DFT results

protonolysis reaction Nb(CH₃O)₅(g) + HCl(g) → Nb(CH₃O)₄Cl(g) + CH₃OH(g)
functional: ωB97X-D3(BJ)
change in entropy from reactants to products at 298 K and 1 bar: 11.3 J/(mol K)
ZPE contribution to the enthalpy of reaction: 12.2 kJ mol⁻¹

gas-phase oxidative addition of PH₃ to the acetylacetonate complex Rh(C₂H₄)(acac), yielding RhH(C₂H₄)(acac)(PH₂), acac: acetylacetonate
functional: ωB97X-D3(BJ)
remark: the bond is only partly broken in the product
change in entropy from reactants to products at 298 K and 1 bar: -156.4 J/(mol K)
ZPE contribution to the enthalpy of reaction: 9.6 kJ mol⁻¹

metathesis reaction WOF₄ + In(CH₃)₃ → WO(CH₃)F₃ + In(CH₃)₂F in the gas phase
functional: ωB97X-D3(BJ)
change in entropy from reactants to products at 298 K and 1 bar: 4.0 J/(mol K)
ZPE contribution to the enthalpy of reaction: 2.8 kJ mol⁻¹

gas-phase ligand exchange Mo((CH3)3CN)2(N(CH3)2)2 + SiH2Cl2 → Mo((CH3)3CN)2(N(CH3)2)Cl + SiH2ClN(CH3)2
functional: ωB97X-D3(BJ)
change in entropy from reactants to products at 298 K and 1 bar: 3.7 J/(mol K)
ZPE contribution to the enthalpy of reaction: 4.5 kJ mol⁻¹